Simulation summary

With GGA-PBE, we obtain for a neutral S vacancy defect (site 2 of 2) in ordered PbS$_{0.5}$Se$_{0.25}$Te$_{0.25}$ in R3m (-2% biaxial strain in the (0001) plane, 32-atom supercell) a mean radial displacement of the defect's first coordination shell (positive outward) of -0.040 Å and a largest displacement of a host atom of 0.105 Å.

Calculations on a neutral Ta vacancy defect (site 2 of 2) in Ta$_2$AgLiO$_6$ in R3 (40 atoms per supercell) with GGA-PBEsol yield a mean radial displacement of the defect's first coordination shell (positive outward) of 0.131 Å and a largest displacement of a host atom of 1.174 Å.